Simulation summary

Compound  Space group  Case  Functional  Remark  Result
triclinic AlCrP<sub>2</sub>O<sub>2</sub>N<sub>4</sub>  No. 2  temperature: 300, grain: 20  Boltzmann equation in r2SCAN  without scattering by spins  Tr(κ<sub>L</sub>)/3 at 300 K from DFT (r2SCAN) and the Boltzmann transport equation 57.55 W/m-K; lowest directional κ<sub>L</sub> at 300 K (r2SCAN, phonon BTE) 43.65 W/m-K; r2SCAN Boltzmann-transport lattice thermal conductivity anisotropy (highest/lowest direction) at 300 K 1.62; r2SCAN orientationally averaged lattice thermal conductivity κ<sub>lat</sub> for 20 nm grains at 300 K 11.5 W/m-K
rhombohedral Li<sub>5</sub>SrMgBi<sub>2</sub>Sb  No. 160  temperature: 300  Boltzmann equation in r2SCAN+rVV10  relaxed again to a volume 9% larger than its try's  Tr(κ<sub>L</sub>)/3 at 300 K from DFT (r2SCAN) and the Boltzmann transport equation 1.55 W/m-K; lowest directional κ<sub>L</sub> at 300 K (r2SCAN, phonon BTE) 1.15 W/m-K; r2SCAN Boltzmann-transport lattice thermal conductivity anisotropy (highest/lowest direction) at 300 K 1.52; ⟨Γ/ω⟩ (phonon BTE, r2SCAN, 300 K) 5.31 %; fraction of the phonon thermal conductivity carried by interband tunneling at 300 K (r2SCAN BTE) 13.30 %
ZnWN2  P63mc  temperature: 300  Boltzmann equation in r2SCAN  without scattering by electrons  Tr(κ<sub>L</sub>)/3 at 300 K from DFT (r2SCAN) and the Boltzmann transport equation 25.45 W/m-K; lowest directional κ<sub>L</sub> at 300 K (r2SCAN) 12.1 W/m-K; lattice thermal conductivity anisotropy κ<sub>max</sub>/κ<sub>min</sub> at 300 K (r2SCAN) 2.7
rhombohedral BeGa<sub>2</sub>O<sub>4</sub>  No. 148  temperature: 300  Boltzmann equation in r2SCAN  -  Tr(κ<sub>L</sub>)/3 at 300 K from DFT (r2SCAN) and the Boltzmann transport equation 14.21 W/m-K; lowest directional κ<sub>L</sub> at 300 K (r2SCAN, phonon BTE) 11.58 W/m-K; r2SCAN Boltzmann-transport lattice thermal conductivity anisotropy (highest/lowest direction) at 300 K 1.68; ⟨Γ/ω⟩ (phonon BTE, r2SCAN, 300 K) 0.74 %; fraction of the phonon thermal conductivity carried by interband tunneling at 300 K (r2SCAN BTE) 3.98 %
monoclinic Rb<sub>2</sub>InAlSn<sub>4</sub>  No. 4  temperature: 300  Boltzmann equation in r2SCAN  -  Tr(κ<sub>L</sub>)/3 at 300 K from DFT (r2SCAN) and the Boltzmann transport equation 0.95 W/m-K; lowest directional κ<sub>L</sub> at 300 K (r2SCAN, phonon BTE) 0.88 W/m-K; r2SCAN Boltzmann-transport lattice thermal conductivity anisotropy (highest/lowest direction) at 300 K 1.12; ⟨Γ/ω⟩ (phonon BTE, r2SCAN, 300 K) 2.57 %; fraction of the phonon thermal conductivity carried by interband tunneling at 300 K (r2SCAN BTE) 12.48 %
VIrGe  F-43m  temperature: 300  Boltzmann equation in r2SCAN  -  Tr(κ<sub>L</sub>)/3 at 300 K from DFT (r2SCAN) and the Boltzmann transport equation 34.20 W/m-K; lowest directional κ<sub>L</sub> at 300 K (r2SCAN, phonon BTE) 34.20 W/m-K; r2SCAN Boltzmann-transport lattice thermal conductivity anisotropy (highest/lowest direction) at 300 K 1.00; mode-averaged phonon linewidth normalized by frequency at 300 K with the r2SCAN meta-GGA 0.3 %; fraction of the phonon thermal conductivity carried by interband tunneling at 300 K (r2SCAN BTE) 0.73 %